At the DFT (r2SCAN) level, the (111) twin boundary of C54-structured TiSi₂ (with a the shortest axis and c the longest) shows a minimum Si-Si internuclear distance of 2.41 angstrom, a d_min(Si-Ti) of 2.53 angstrom and a minimum Ti-Ti internuclear distance of 2.93 angstrom. According to rev-vdW-DF2, diamond cubic Si (space group Fd3̄m) has a closest Si–Si separation of 2.363 angstrom.